Calculated properties

Q: What does r2SCAN+rVV10 give for the reaction W-O + HCl → W-Cl + H-O of one molecule with one W-O bond in amorphous WO3 (at one 1.76 Å bond picked for a low product, with the attacked W bonded to 5 O, and the leaving O to 2 W at an angle of 126° to the bond, in the product) (remark: a learned potential made the glass; its cells are open ones, with large voids; the molecule splits at another bond first)?
A: The W–O distance for the scissile bond (attacked to departing atom) is 2.28 Å, the interatomic distance from the attacked W center to the Cl of the reacting molecule is 2.33 Å, the separation of the migrating hydrogen from the molecule-derived chlorine is 2.61 Å and the distance between the leaving O and the transferred H is 0.97 Å.